First-principles data

| formula | space group | case | method | remark | result |
|---|---|---|---|---|---|
| Hf0.5Zr0.5O2 (Pca2₁) | - | lattice-matched to the polar phase's (101) plane under +2% biaxial strain, own minimum-energy orientation, cation disorder from a single Hf16Zr16O64 SQS | HSE06 on r2SCAN+rVV10 geometries | not checked against measurements | calculated energy band gap 5.6 eV |
| hafnium disilicide | Cmcm | C49 structure, axes c < a < b, in tension along [100], other stresses relaxed | r2SCAN | past the first instability in r2SCAN | smallest Christoffel matrix eigenvalue ρv² over all directions at 12.5% tensile strain 30.7 GPa; smallest Christoffel matrix eigenvalue ρv² over all directions at 20% tensile strain -31.1 GPa |